First-principles data

| Formula | Functional | Remark | Thermochemical threshold energy at 0 K [eV] |
|---|---|---|---|
| gas-phase dissociative electron attachment e⁻ + TaCl2(OMe) → TaCl2⁻ + OCH3 | r2SCAN-D4//ωB97X-D3(BJ) | not checked against measurements; a ground state's spin is unsure | 3.72 |